Simulation summary

| formula | space group | method | frequency of the highest optical mode at Γ in the computed cell [cm⁻¹] |
|---|---|---|---|
| Zn2SnSiP4 | I-4 | HSE06 | 469.9 |